Calculated properties

compound & case & theory & remark & core-level Ti 2p3/2 binding-energy shift (relative to the substrate's own line) [eV] \\
\hline
bare C54-phase TiSi$_{2}$(001) & surface Ti atom (bonded to 8 Si, and to N of the adsorbate; 0.2 Å above the adsorbate-free surface's top heavy atom; one of 2 alike) beside intact adsorbed HfCp(NMe2)3, θ = 0.64 nm⁻² & PBEsol ΔSCF on r2SCAN+rVV10 geometries & its lab check passed, but had no case like this; the thin slab distorts; the surface is metastable, as it has a lower form; partly dissociated, with a bond stretched by over 18% & 0.69 \\
bare TiN(100) & surface Ti atom (bonded to 5 N, and to Cl of the adsorbate; 0.1 Å above the adsorbate-free surface's top heavy atom; one of 2 alike) beside the adsorbed product of the step MoO2Cl* → MoO2* + Cl* (earlier: MoO2Cl2 dissociates at its bond to Cl), coverage 0.86 per nm² & RPBE ΔSCF on r2SCAN+rVV10 geometries & its lab check passed, but had no case like this; the product may have lower forms & 0.54 \\